First-principles data

vanadium mononitride in P-6m2, Bi_N center; DFT (r2SCAN); Bader charge on Bi: -0.26 e; μ(Bi): 0 μ_B; V_rel: 23.3 Å^3; d_min(Bi-V): 2.33 angstrom; d_min(Bi-N): 2.71 angstrom
bismuth oxyselenide in I4/mmm, anti-ThCr2Si2-type structure; DFT (r2SCAN); Bader charge of Bi on the site beside 4 O: 1.76 e; net Bader charge of O on the site with 4 Bi and 4 O nearest neighbors: -1.24 e; Bader charge of Se (on the site beside 8 Bi and 8 O and 4 Se): -1.05 e
aluminum nitride in P6_3mc, brittle cleavage along a (10-10) sheet of Bi solutes occupying N lattice sites, wurtzite structure, 1.62 Bi per nm² or 1 per 4 primitive cells of the plane, neutral cell, cut between atomic planes 1.79 Å apart, with Al and N outermost on both sides, with Bi on the relaxed surface after cleaving; DFT (r2SCAN); Bader charge on Bi: -1.62 e; d_min(Bi-Al): 2.61 angstrom; Bi height above the topmost host atom: 1.48 angstrom
titanium monosilicide in Pnma, vacancy-assisted Bi migration, on Si's site, paired with a vacancy of Si, axes b < c < a; DFT (r2SCAN); q_Bader(Bi) at the transition state: -1.03 e; Bi magnetic moment at the saddle point: 0.01 μ_B; transition-state relaxation volume: 20.1 Å^3; minimum Bi-Si distance at the transition state: 2.58 angstrom; minimum Bi-Ti distance at the transition state: 2.74 angstrom